Compound & Symmetry & Functional & Mass per unit volume [g/cm3] & Decomposition energy (negative if stable) [meV atom⁻¹] & Cohesive energy [eV/atom] & Density of states at the Fermi energy [per eV per atom] & observed \\
\hline
NiAs-type ScTe & P63/mmc & PBE & 5.57 & -96 & 4.44 & 0.80 & density = 5.65 g/cm³ (hexagonal, 298 K) \\